Ca₂Ir₅B₄ in Fmmm, Cu_Ir (site 3 of 3), 1 in 15 by DFT-PBEsol -> average DOS within approximately ±0.4 eV of the Fermi level 0.225 states/eV per atom
W3SeS4Te in Cm by vdW-DF3-opt2 -> calculated VBM–CBM gap 0.84 eV
CrTiCN in P4mm by HSEsol -> average DOS within approximately ±0.2 eV of the Fermi level 0.207 states/eV per atom, DOS spin polarization near EF 33.15 %, largest atomic spin magnetic moment 2.466 Bohr magnetons
LaCo₂As₂ in I4/mmm, (101)-oriented surface, 11.2 Å film by DFT-PBEsol -> E_surf 1.21 J m-2
Ir₃Co, (100)-oriented slab, about 8 Å thick, with Fe for the outermost Co by DFT-PBEsol -> average DOS within approximately ±0.2 eV of the Fermi level 1.320 states/eV per atom, largest atomic spin magnetic moment 2.885 Bohr magnetons
gillardite (H₆Cu₃NiO₆Cl₂) by DFT (r2SCAN) -> cell length a 6.853 Å, c-axis lattice parameter 13.74 Å
GeTe₂, (001)-oriented slab, about 12 Å thick, with S for the outermost Te by hybrid DFT (HSE06) -> ionization potential 5.46 eV
AuCu3Sn2Bi2 in P3m1, neutral Bi interstitial, 32-atom cell by r2SCAN+rVV10 -> average DOS within approximately ±0.4 eV of the Fermi level 0.332 states/eV per atom
TiAuAl in F4̄3m, Pb_Al, 1 in 8 by PET-OMat-S (machine-learned potential) -> ΔE_sub 1.19 eV
Nb₃ReSe₈ in Cm by DFT-PBEsol (remark: doubtful: it includes the strain energy of another functional's geometry) -> formation energy from the elements -0.77 eV atom⁻¹
SrSn₂Se₃ in P3̄m1 by DFT-PBEsol -> calculated VBM–CBM gap 0.29 eV
VMo2 in C2/m by DFT-PBEsol -> lowest Γ-point phonon frequency excluding acoustic modes (imaginary reported as negative) 189.6 cm^-1